{"formula": "Fe5Pt3 intermetallic", "sg": "No. 65", "case": "(201) surface", "xc": "r²SCAN", "surface energy [J/m²]": 2.18}